{"compound": "molybdenum aluminum silicide (MoAlSi)", "space_group": "#43", "method": "r²SCAN", "plasma energy [eV]": 3.38, "r.m.s. Fermi speed [×10⁵ m/s]": 3.43, "product of electrical resistivity ρ and carrier mean free path λ [×10⁻¹⁶ Ω m²]": 15.5, "lowest free-carrier plasma energy [eV]": 2.97, "maximum plasma frequency [eV]": 3.67, "figure of merit ρλ along the optimal transport axis [×10⁻¹⁶ Ω m²]": 13.4}
{"compound": "Ra2GeF8", "space_group": "C2/m", "method": "r²SCAN", "nearest-neighbour Ge–F distance [Å]": 1.80, "nearest-neighbour Ra–F distance [Å]": 2.74}
{"compound": "TlScGa2Br6", "space_group": "R3", "method": "r2SCAN+rVV10", "average QTAIM charge of Tl [e]": 0.71, "average QTAIM charge of Sc [e]": 1.91, "average QTAIM charge of Ga [e]": 0.69, "average QTAIM charge of Br [e]": -0.67}
{"compound": "holmium manganese silicide (HoMn2Si2)", "space_group": "#139", "method": "r²SCAN", "formation energy per atom [eV/atom]": -0.64}
{"compound": "intermetallic Ca2MgBi2", "space_group": "#36", "method": "r2SCAN+rVV10", "m_e* (DOS) [m0]": 0.45, "300 K effective density of conduction-band states N_C [cm⁻³]": 7.6e+18, "energy separation between the two lowest conduction bands [eV]": 0.98, "effective mass of holes [m0]": 0.26, "DOS effective mass m*_DOS (holes) [m0]": 0.36, "effective density of states in the valence band at 300 K [cm⁻³]": 5.3e+18}
{"compound": "sodium lanthanum cadmium oxide (NaLaCd2O4)", "space_group": "#139", "method": "r2SCAN + spin-orbit coupling", "hole-band spin splitting [meV]": 0.00, "valence-band spin-splitting coefficient α [eV Å]": 0.00, "spin splitting Δ_CB [meV]": 0.00, "conduction-band spin-splitting coefficient α [eV Å]": 0.00}
{"compound": "intermetallic La2Ag12Al5", "space_group": "#166", "method": "r²SCAN", "La 5d partial density of states at the Fermi level per eV per La atom": 1.44, "La 4f partial density of states at the Fermi level per eV per La atom": 0.080, "Ag 4d partial density of states at the Fermi level per eV per Ag atom": 0.057, "Al 3p partial density of states at the Fermi level per eV per Al atom": 0.34}
{"compound": "potassium copper phosphide (KCu6P2)", "space_group": "#123", "method": "r²SCAN", "abs. cross section per particle volume (small sphere in water, 400–700 nm) [μm²/μm³]": 23, "abs. cross section per particle volume (small sphere in water, 700–1350 nm) [μm²/μm³]": 11}